DFT results

Q: What does r2SCAN+rVV10 give for Na2Ba4C12H7 (P-3m1)?
A: The bulk modulus B0 is 83 GPa.

Q: What does r2SCAN+rVV10 give for NaSiO(OH)3 (P63)?
A: The bulk modulus B0 is 52 GPa.

Task: estimate the r2SCAN result for Al2TaLi (P4/mmm, no. 123).
Answer: bulk modulus B0 98 GPa

Task: estimate the r2SCAN result for Mo3VO8 (P1, no. 1).
Answer: bulk modulus B0 253 GPa

Q: What does r2SCAN give for PdBa2Ge (P21/m, no. 11)?
A: The bulk modulus B0 is 34 GPa.

Q: What does r2SCAN give for InCu2La (Fm-3m, no. 225)?
A: The bulk modulus B0 is 79 GPa.

Task: estimate the r2SCAN result for Y4MgSi3 (I4/mcm).
Answer: bulk modulus B0 76 GPa

Q: What does r2SCAN give for Co8Hf6Sc3 (P4/m, no. 83)?
A: The bulk modulus B0 is 129 GPa.

Q: What does r2SCAN give for YNiZn11 (C2/m)?
A: The bulk modulus B0 is 100 GPa.

Task: estimate the r2SCAN+rVV10 result for AlZn3NaS5 (P212121, no. 19).
Answer: bulk modulus B0 62 GPa

Task: estimate the r2SCAN result for Sn3HfO8 (P2/m, no. 10).
Answer: bulk modulus B0 212 GPa

Task: estimate the r2SCAN+rVV10 result for Hf2PdTe4 (P-3m1, no. 164).
Answer: bulk modulus B0 42 GPa

Task: estimate the r2SCAN result for CuInTiS4 (Imma).
Answer: bulk modulus B0 86 GPa

Task: estimate the r2SCAN result for Ag2Ti3B4 (P-3m1, no. 164).
Answer: bulk modulus B0 162 GPa

Task: estimate the r2SCAN result for Li2Ba3Cu2MgGe2SiS12 (P1).
Answer: bulk modulus B0 44 GPa

Task: estimate the r2SCAN+rVV10 result for In23MnAs7TeSe24 (Cm, no. 8).
Answer: bulk modulus B0 32 GPa

Q: What does r2SCAN+rVV10 give for antiperovskite Sr3SnO (Pm-3m)?
A: The bulk modulus B0 is 51 GPa.

Q: What does r2SCAN give for Sc6K2Se6S3 (P2/m, no. 10)?
A: The bulk modulus B0 is 58 GPa.

Task: estimate the r2SCAN+D4 result for V3Te3I (P3m1, no. 156).
Answer: bulk modulus B0 31 GPa

Q: What does r2SCAN+rVV10 give for ScSm2Ba3Li3O9 (C2221, no. 20)?
A: The bulk modulus B0 is 101 GPa.

Task: estimate the r2SCAN result for Hf4Ta4Si9P3S4 (P4mm).
Answer: bulk modulus B0 152 GPa

Q: What does r2SCAN give for SnAlCsO4 (P21, no. 4)?
A: The bulk modulus B0 is 33 GPa.

Q: What does r2SCAN give for TaCeC2 (Pnma, no. 62)?
A: The bulk modulus B0 is 193 GPa.

Q: What does r2SCAN+rVV10 give for Ba2Mg2CuP3 (P63/mmc)?
A: The bulk modulus B0 is 60 GPa.